Computed values

crystal, space group, case, method, remark, result
ordered Hg0.6Zn0.4Te(100), #5, 20.0 Å film, PBEsol, -, calculated band gap 0.67 eV
ilmenite-type CaSnO₃, -, "Re on the Sn site, on 1 of 8 sublattice sites", HSE06, -, calculated highest occupied to lowest unoccupied eigenvalue gap 2.474 eV; net spin magnetic moment per cell 3 μB; highest spin moment of any atom 2.589 μB
SrAgO2, #123, "Au_Ag, 1 in 8", r²SCAN, -, energy of substitution -0.08 eV
Sn3Te4, #166, "neutral Ne_i, 28-atom cell", HSE06, doubtful, mean density of states in a window of roughly ±0.4 eV centred on E_F 0.425 states/eV per atom
ordered Mo0.125W0.875N, #44, -, r²SCAN, -, mean density of states in a window of roughly ±0.4 eV centred on E_F 0.315 states/eV per atom; formation energy referenced to the P63/mmc phases of MoN and WN 7.092 meV per atom
Pb3Ga3Ge2SbO14, #150, "neutral Sb_Ga, 46-atom cell", DD-r2SCANH, -, calculated widest band gap in the vicinity of the Fermi level 4.678 eV; calculated highest occupied to lowest unoccupied eigenvalue gap 4.678 eV
KH2NiPO5(100), #31, 8.3 Å film, r²SCAN, -, electron affinity 3.46 eV
Y3Ni2CuAl3, -, "(10-10) film, about 12 Å thick (on the ordered crystal's own axes), with La for the outermost Y", LDA, -, electron work function 2.77 eV
Pt6In8Si, #148, -, AM05, -, volume 19.4 A^3/atom
GeSi5, #9, -, GFN1-xTB (tight binding), -, calculated widest band gap in the vicinity of the Fermi level 0.441 eV; calculated highest occupied to lowest unoccupied eigenvalue gap 0.441 eV
Ta2NbWCo2, #42, -, HSE06, -, calculated band gap 0.00 eV
Zn2SSe, Pmm2, "neutral Zn-on-S antisite (site 1 of 3), 24-atom cell", PBEsol, doubtful, net spin magnetic moment per cell 0.120 μB; highest spin moment of any atom 0.015 μB
Ba2Ti2O5, #123, "neutral Vac_Ti, 36-atom cell", r2SCAN+SOC, -, mean density of states in a window of roughly ±0.4 eV centred on E_F 0.319 states/eV per atom
Tl2TeCl4I2, I4/m, -, PET-OMat-S (machine-learned potential), -, formation enthalpy -0.86 eV atom⁻¹
VCr2Pd, #40, -, SevenNet-l3i5 (machine-learned potential), -, bulk modulus B 227 GPa
VPd5, Cmmm, "(010) surface, 5.7 Å film", r2SCAN+rVV10, doubtful: it includes the strain energy of another functional's geometry, surface energy per unit area 1.83 J m-2
La3RhIn3Sn2, #189, -, PBEsol, -, bulk modulus B 70 GPa
Cs2Sb, Pnma, -, HSE06, doubtful: it includes the strain energy of another functional's geometry, formation enthalpy -0.47 eV atom⁻¹
SrRhO6At, P312, "neutral H interstitial, 27-atom cell", HSE06, -, calculated highest occupied to lowest unoccupied eigenvalue gap 1.254 eV; net spin magnetic moment per cell 1 μB; highest spin moment of any atom 0.356 μB
SrAgCu, #119, -, PBEsol, -, formation enthalpy -0.11 eV atom⁻¹
BaZnSn, #194, -, r2SCAN+SOC, -, mean density of states in a window of roughly ±0.2 eV centred on E_F 0.193 states/eV per atom
Pt2AgSe3, #164, -, SOGGA, -, polycrystalline shear modulus in the Voigt-Reuss-Hill approximation 24.11 GPa; polycrystalline Young's modulus (Hill) 65.17 GPa; elastic modulus C11 122.0 GPa; elastic modulus C12 55.05 GPa; elastic modulus C13 58.14 GPa; elastic modulus C33 83.08 GPa
Y2NiIn, -, "(110) surface slab, about 7 Å thick (on the ordered crystal's own axes)", PBEsol, -, length of lattice vector a 4.781 Å; b-axis lattice constant 7.746 Å; average distance from each atom to its closest neighbor 2.915 Å; vertical distance between the top and bottom atoms 4.856 Å
DyCu2In, Fm-3m, -, PBEsol+SOC, -, mean density of states in a window of roughly ±0.4 eV centred on E_F 1.544 states/eV per atom; highest spin moment of any atom 4.614 μB; largest absolute orbital contribution to an atom's magnetic moment 3.021 μB
Rb2MnCl6, #225, "I_Cl, 1 in 24", PBEsol, -, net spin magnetic moment per cell 12 μB; highest spin moment of any atom 2.843 μB
KLiZnO2, C2/m, "Bi substituting for Zn, 1 in 6", SCAN, -, calculated widest band gap in the vicinity of the Fermi level 1.590 eV; calculated highest occupied to lowest unoccupied eigenvalue gap 0.718 eV
Hf3Co, #63, "neutral Vac_Co, 24-atom cell", HSE12, -, mean density of states in a window of roughly ±0.4 eV centred on E_F 0.769 states/eV per atom
WRu2, #141, -, HSE06, doubtful: it includes the strain energy of another functional's geometry, formation enthalpy -0.02 eV atom⁻¹
ordered Cd0.5Zn0.5O, #160, "Se_O (next to 3 Cd and 1 Zn), 1 in 16", r²SCAN, -, calculated highest occupied to lowest unoccupied eigenvalue gap 0.000 eV
TaTe2Br2(110), #12, 11.1 Å film, PBEsol, -, electron work function 5.00 eV
Hf2SSe3, P3m1, "neutral Se-on-S antisite, 24-atom cell, from the pure elements", SevenNet-l3i5 (machine-learned potential), doubtful: it includes the strain energy of another functional's geometry, E_form 0.41 eV
CaZnAsH, #36, -, r²SCAN, -, volume 17.9 A^3/atom